We ran GGA-PBEsol on the (0001) surface plane of ScPt2Zn2Ga2 (R-3m) (slab thickness = 6.9 Å) and found that its specific surface energy is 1.30 J m-2.

When the (110) surface plane of half-Heusler MgPdSb (slab thickness = 15.5 Å) is calculated with HSE (remark: doubtful: it includes the strain energy of another functional's geometry), the specific surface energy is 0.93 J m-2.